Computed values

| compound | symmetry | system | theory | remark | E_surf [J m-2] |
|---|---|---|---|---|---|
| c-BP (1 1 1) | - | - | r²SCAN+rVV10 | may be polar | 2.94 |
| Pt-Ga compound PtGa | P63/mmc, #194 | (10-10) face | r²SCAN | - | 1.07 |
| titanium antimonide Ti5Sb3 | P63/mcm, #193 | (10-12) face | r²SCAN | - | 1.01 |
| cesium potassium arsenide CsK2As | Fm-3m, #225 | (1 0 0) face | r²SCAN+rVV10 | - | 0.36 |
| scandium aluminum germanide Sc3Al8Ge | Pmmm, #47 | (0 0 1) face | r²SCAN | - | 1.26 |
| GeSb2Te (10-17) | R3m, #160 | - | r²SCAN+rVV10 | - | 0.44 |
| Sc-Hf-Zr-Os compound ScHf2ZrOs4 | I4/mmm, #139 | (3 1 2) face | r²SCAN | - | 2.98 |
| Tb-Re-Co compound TbReCo | Cmcm, #63 | (0 1 0) face | r²SCAN | - | 1.71 |
| NaInGeSe4 (1 0 1) | I-4, #82 | - | r²SCAN+rVV10 | - | 0.47 |
| thallium bismuth telluride TlBiTe2 | R-3m, #166 | (0001) face | r²SCAN+rVV10 | - | 0.33 |
| CuSF (0 1 1) | P-1, #2 | - | r²SCAN | - | 0.42 |
| Zr-Ti compound ZrTi2 | C2/m, #12 | (1 0 0) face | r²SCAN | - | 1.89 |
| MgHfGa2 | P4/mmm | (100) surface | GGA-PBEsol | - | 1.26 |
| Na-Ga-Al-Sn compound Na2GaAlSn4 | P21, #4 | (1 2 0) face | r²SCAN | may be polar | 0.59 |
| barium platinum titanium oxide Ba2PtTiO6 | Fm-3m, #225 | (2 1 1) face | r²SCAN+U | - | 1.24 |
| cesium lithium hafnium oxide Cs3LiHfO4 | P21/m, #11 | (1 0 0) face | r²SCAN | - | 0.23 |
| SiTe2O8 | C2 | (20-1) surface | r²SCAN | may be polar | 1.29 |
| guyanaite (CrO(OH)) | Pmn21, #31 | (1 1 0) face | r²SCAN+U | - | 1.33 |
| Zn3SiAs2Se2 (1 0 0) | P-4m2, #115 | - | r²SCAN | may be polar | 0.60 |
| lutetium sulfide LuS2 | C2/m, #12 | (1 0 -1) face | r²SCAN+rVV10 | - | 0.48 |
| Si4ON4 | Pmc21 | (100) surface | r²SCAN | - | 2.32 |
| cesium iron arsenide CsFe2As2 | I4/mmm, #139 | (0 0 1) face | r²SCAN | - | 0.31 |
| WOF6 (1 0 -1) | Cm, #8 | - | r²SCAN+U+rVV10 | - | 0.11 |
| yttrium cobalt carbide YCoC | P42/mmc, #131 | (1 1 0) face | r²SCAN | - | 2.24 |
| strontium lanthanum aluminum oxide Sr2LaAlO5 | P21/c, #14 | (0 1 1) face | r²SCAN | - | 1.03 |
| MgSi2H2Br2 (0001) | R-3m, #166 | - | r²SCAN+rVV10 | - | 0.08 |
| copper platinum oxide CuPt3O4 | Cmmm, #65 | (2 0 1) face | r²SCAN+rVV10 | - | 1.33 |
| NiPd(BO3)2 (0001) | R-3, #148 | - | r²SCAN+U | - | 1.23 |
| Ti4Nb2GaAlH2 | Amm2 | (001) surface | GGA-PBEsol | - | 1.93 |
| Ga3OBr5 (1 -2 0) | P-1, #2 | - | r²SCAN+rVV10 | - | 0.16 |
| Ag-Hg compound Ag3Hg | Pm-3m, #221 | (1 0 0) face | r²SCAN | - | 0.88 |
| Ca3Bi2O6 | P21/c | (010) surface | r²SCAN | - | 0.20 |